With r2SCAN meta-GGA, we obtain for LiSr2Zn2GaN4 (P21) a V/N of 13.2 Å3/atom. Calculations on cubic NaB₆ (Pm3̄m) with r2SCAN meta-GGA yield a V/N of 10.2 Å3/atom.